Computed values

Formula, Case, Theory, Remark, Surface diffuseness 1 − p (0 = fully specular), "Resistivity size-effect coefficient per surface, Δρ × t, thick-film limit [μΩ cm nm]", Diffuse-scattering cross-section of a single defect [Å²], "Δ(ρd) at 1 defect/nm², relative to the clean surface [μΩ cm nm]"
fcc Ir(111) with one adsorbed Ti atom per cell, 102 Å² surface cell, PBEsol + Boltzmann transport, the same calculation in r2SCAN missed its lab check, 0.705, 4.14, 17.4, 1.02